{"formula": "rhombohedral NdOF (112̄0) surface", "case": "3.9 Å thick", "xc": "HSEsol", "net magnetic moment μ [μ_B/atom]": 1.00}
{"formula": "Hf3TiS4Se4", "case": "Te substituting for S (site 4 of 4) in a sheet, 1 in 12", "xc": "HSE06 hybrid DFT", "calculated widest gap in the density of states around EF [eV]": 1.087, "calculated energy of the lowest unoccupied state relative to the highest occupied state [eV]": 1.087}